[r²SCAN] K3SrFeO3 [Cmcm]: maximum on-site magnetic moment = 2.50 Bohr magnetons, saturation magnetization = 0.00 T, min(E_non-FM) − E_FM = -13 meV per magnetic atom
[r²SCAN] NaCl-type ytterbium monoarsenide: calculated density = 8.54 g/cm³, decomposition energy ΔE_d (compound minus competing phases) = 5 meV per atom, cohesive energy per atom = 3.85 eV/atom, total DOS at the Fermi energy = 2.26 per eV per atom; vs experiment: density 8520 kg/m³, or 8.52 g/cm³ (NaCl structure, single crystal, X-ray lattice constants)
[r2SCAN+U+rVV10] Fe3(HPO4)2(OH)5·2H2O [P1]: maximum on-site magnetic moment = 4.03 Bohr magnetons, saturation magnetization = 0.00 T, min(E_non-FM) − E_FM = -64 meV per magnetic atom
[PBE] UTc2Sn [P63/mmc]: magnetization M = 0.00 μB per atom
[r2SCAN+rVV10] rubidium tetrabromoaurate(III) [C2/c]: magnetization M = 0.00 μB per atom
[HSE06] NaLiO [Pnma]: computed energy band gap = 5.43 eV
[HSE06] KGeP [P63mc]: computed direct band gap = 1.62 eV
[HSE06+D3] Tl5Se2Br [I4/mcm]: V/N = 28.9 Å^3/atom
[r2SCAN+U] ordered K0.5Na0.5CoO2 [I-4]: magnetization M = 0.00 μB per atom
[PBE] La3B12O2 [I4/mmm]: ΔH_f = -0.97 eV/atom
[r2SCAN+rVV10] GdBiTe [I4/mmm]: magnetization M = 0.00 μB per atom
[r²SCAN] CaAcF5 [I41md]: calculated density = 6.25 g/cm³, cohesive energy per atom = 5.77 eV/atom
[PBEsol+DMFT at 600 K] iron(III) oxychloride [Pmmn], double counting: following, kelvin: 600: relative spectral weight of the magnetic ions at the poorer edge of that gap = 33 %
[r2SCAN+U] SrFeGe2O6 [C2/c]: calculated density = 4.98 g/cm³, decomposition energy ΔE_d (compound minus competing phases) = -6 meV per atom
[r²SCAN] Hg2FePd3Se6 [P-3m1]: maximum on-site magnetic moment = 3.52 Bohr magnetons, saturation magnetization = 0.00 T, magnitude of the spin polarisation P at the Fermi energy = 0.0 %, min(E_non-FM) − E_FM = -78.8 meV per magnetic atom
[HSE06 with spin-orbit coupling] Tl3VO4 [I-43m]: ΔE_g (smallest vertical gap minus band gap, HSE06 with SOC) = 0.29 eV, E_g(HSE06) − E_g(HSE06+SOC) = 0.45 eV